{"compound": "Ba-doped Pbcn HfO₂ (3.12 cat.% Ba) with compensating O vacancies on 1.56% of O sites", "system": "epitaxial constraint: polar phase (001), biaxial strain 0%, orientation of lowest energy for this phase, 1 SQS, Hf₃₁BaO₆₃", "method": "r2SCAN+rVV10", "effective coordination number (ECN) of Ba": 6.1, "average first-shell bond length of Ba [Å]": 2.593, "effective coordination number (ECN) of Hf": 5.8, "average first-shell bond length of Hf [Å]": 2.087, "effective coordination number (ECN) of O": 2.9, "average first-shell bond length of O [Å]": 2.089}
{"compound": "polar orthorhombic (Pca21) ZrO₂ with Ba on 3.12% of the cation sites and compensating vacancies on 1.56% of the O sites", "system": "epitaxial constraint: polar phase (111), biaxial strain +1%, orientation of lowest energy for this phase, 1 SQS, Zr₃₁BaO₆₃", "method": "r2SCAN+rVV10", "effective coordination number (ECN) of Ba": 7.0, "average first-shell bond length of Ba [Å]": 2.607, "effective coordination number (ECN) of Zr": 6.6, "average first-shell bond length of Zr [Å]": 2.148, "effective coordination number (ECN) of O": 3.3, "average first-shell bond length of O [Å]": 2.148}